PET-OMat-S (machine-learned potential) gives TaNbRu<sub>5</sub>Ir (Pmm2) a lowest zone-centre optic mode frequency (negative when imaginary) of 102.1 1/cm.
r2SCAN predicts that LuScSi<sub>2</sub>O<sub>7</sub> (C2/m) (C2 order with 67% unlike pairs) (remark: doubtful: a label or description may not fit the structure that was computed) has a ΔE relative to the C2 ordered structure (100% unlike pairs) of 0.426 meV/atom.